DFT results

Q: What does DFT (LDA) give for a (0001) film of NbCo3 (about 14 Å thick, with Ir for the outermost Co)?
A: The calculated band-gap energy is 0.00 eV.

Q: What does PET-OMAD-S+D3(BJ) (machine-learned potential) give for K<sub>2</sub>NaLiAg<sub>4</sub>I<sub>8</sub> in P222 (remark: doubtful: the cell and its end members may not have kept one structure)?
A: The ΔH<sub>mix</sub> relative to KLiAg<sub>2</sub>I<sub>4</sub> (I222) and KNaAg<sub>2</sub>I<sub>4</sub> (I222) is 7.091 meV per atom.

Task: estimate the HISS+SOC result for LaScP in I4/mmm.
Answer: electronic DOS in a window of about ±0.2 eV centered on the Fermi energy 0.869 states/eV per atom

Q: What does MACE-MPA-0 (machine-learned potential) give for V<sub>5</sub>Pd in Cmmm?
A: The mean atomic volume is 13.6 Å³/atom.

Q: What does DFT-HSE06 give for a neutral Pt-on-Si antisite (site 1 of 3) in La2Pt3AuSi4 in P-4m2 (30-atom cell)?
A: The electronic DOS in a window of about ±0.4 eV centered on the Fermi energy is 0.390 states/eV per atom.

Task: estimate the MS-PBEl result for the (001) face of HfTaAg in P4/nmm (9.6 Å thick layer) (remark: doubtful: it includes the strain energy of another functional's geometry).
Answer: surface formation energy 3.41 J/m2

Q: What does PBEsol+D3 give for the (11-20) face of PbCdSnS<sub>3</sub> in P3m1 (8.1 Å thick layer)?
A: The E<sub>vac</sub> − E<sub>CBM</sub> is 3.43 eV.

Q: What does DFT (LDA) give for a neutral K vacancy in RbKPb<sub>2</sub>As<sub>2</sub> in P3m1 (24 atoms per supercell, pure elements as reference) (remark: doubtful: it includes the strain energy of another functional's geometry)?
A: The defect formation energy is 2.21 eV.

Q: What does DFT-r2SCAN give for Ga2Al3As4Sb in Imm2?
A: The unit-cell parameter a is 4.085 Å, the b lattice parameter is 4.087 Å and the lattice parameter c is 28.79 Å.

Q: What does DFT-HSE06 give for a Cd-on-Ag substitution in RbLiAg<sub>2</sub>Br<sub>4</sub> in I222 (on 1 of 8 sublattice sites)?
A: The calculated largest energy gap near the Fermi level is 1.472 eV, the calculated occupied-unoccupied gap is 0.628 eV, the net spin magnetisation per cell is 1 Bohr magnetons and the largest on-site spin moment is 0.317 Bohr magnetons.

Task: estimate the DFT-r2SCAN result for Pb<sub>8</sub>Sn<sub>2</sub>SeS<sub>5</sub>Te<sub>4</sub> in Amm2 (remark: doubtful: the cell and its end members may not have kept one structure).
Answer: ΔH<sub>mix</sub> relative to Pb<sub>4</sub>SnSe<sub>3</sub>Te<sub>2</sub> (I4mm) and Pb<sub>4</sub>SnS<sub>3</sub>Te<sub>2</sub> (I4mm) 4.577 meV per atom

Q: What does DFT (LDA) give for CaMnNiP2 in I-4m2?
A: The electronic DOS in a window of about ±0.2 eV centered on the Fermi energy is 0.592 states/eV per atom, the Hill shear modulus is 85.61 GPa, the aggregate Young's modulus Y (VRH) is 205.2 GPa, the second-order elastic constant C<sub>11</sub> is 278.2 GPa, the second-order elastic constant C<sub>12</sub> is 88.70 GPa and the second-order elastic constant C<sub>13</sub> is 73.46 GPa.

Q: What does DFT-r2SCAN give for a neutral Ir vacancy (site 1 of 4) in Cr<sub>2</sub>Ir<sub>9</sub>Ni in P4/mmm (48 atoms per supercell, pure elements as reference) (remark: doubtful)?
A: The defect formation energy is 2.18 eV.

Task: estimate the rev-vdW-DF2 result for OsHBr6 in C2/m.
Answer: electronic DOS in a window of about ±0.4 eV centered on the Fermi energy 0.612 states/eV per atom, spin polarisation of the electronic states near the Fermi level -9.99 % and largest on-site spin moment 1.478 Bohr magnetons

Task: estimate the vdW-DF3-opt1 result for the (11-20) face of La<sub>3</sub>N<sub>2</sub>S in P-3m1 (9.5 Å thick layer) (remark: doubtful: it includes the strain energy of another functional's geometry).
Answer: surface formation energy 1.36 J/m2

Q: What does DFT-HSE06 give for a neutral Ag interstitial in Sc<sub>3</sub>Ag<sub>4</sub>Ge<sub>2</sub> in P31m (27 atoms per supercell, pure elements as reference) (remark: doubtful: it includes the strain energy of another functional's geometry)?
A: The defect formation energy is 2.79 eV.

Q: What does HSEsol give for an Au-on-Cu substitution in CuAl<sub>2</sub>O<sub>4</sub> in I4<sub>1</sub>/amd (on 1 of 4 sublattice sites)?
A: The net spin magnetisation per cell is 4 Bohr magnetons and the largest on-site spin moment is 0.829 Bohr magnetons.

Q: What does DFT-r2SCAN give for a P-on-Ge substitution (site 1 of 11) in SnGe<sub>11</sub> in Pm (on 1 of 44 sublattice sites) (remark: doubtful)?
A: The substitution energy is 0.56 eV.

Q: What does DFT-r2SCAN give for Co3ZnGa2 in P4/mmm?
A: The electronic DOS in a window of about ±0.4 eV centered on the Fermi energy is 0.447 states/eV per atom, the Hill shear modulus is 103.0 GPa, the aggregate Young's modulus Y (VRH) is 263.1 GPa, the second-order elastic constant C<sub>11</sub> is 289.4 GPa, the second-order elastic constant C<sub>12</sub> is 152.0 GPa and the second-order elastic constant C<sub>13</sub> is 148.9 GPa.

Task: estimate the EAM (force field) result for Pt<sub>5</sub>NiCu<sub>6</sub> in Immm.
Answer: Hill shear modulus 48.65 GPa, aggregate Young's modulus Y (VRH) 133.9 GPa, Poisson's ratio from the Hill-averaged bulk and shear moduli 0.376, longitudinal acoustic velocity (polycrystalline average) 3.946 km s⁻¹, polycrystalline transverse sound velocity 1.756 km s⁻¹ and Debye temperature (elastic) 254.8 K

Task: estimate the DFT-PBEsol result for a neutral Fe vacancy in FeRh4CuGa2 in P4/mmm (32-atom cell, from the pure elements).
Answer: defect formation energy 1.63 eV

Q: What does HISS give for the (001) face of Rb<sub>2</sub>K<sub>2</sub>OBr<sub>2</sub> in I4/mmm (8.6 Å thick layer) (remark: doubtful: it includes the strain energy of another functional's geometry)?
A: The surface formation energy is 0.08 J/m2.

Task: estimate the optB88-vdW result for the (110) face of Sc<sub>5</sub>Ru<sub>4</sub>Rh in P4/mmm (9.0 Å thick layer).
Answer: work function φ 4.32 eV

Q: What does DFT (LDA) give for a sheet of GeGaSbSe in P3m1 (2 layers)?
A: The cleaving energy is 0.22 J/m2.